Simulation summary

crystal	space group	case	method	result
HgIn4P4S	R3m, #160	Hg-site La	HSE	(+1/0) defect level above the top of the valence band 1.17 eV; (+1/0) defect level below the bottom of the conduction band 0.00 eV
BiB2O4F	P32, #145	Bi-site Pb	r²SCAN with HSE06 band edges	(0/-1) defect level above the top of the valence band 1.50 eV; (0/-1) defect level below the bottom of the conduction band 4.45 eV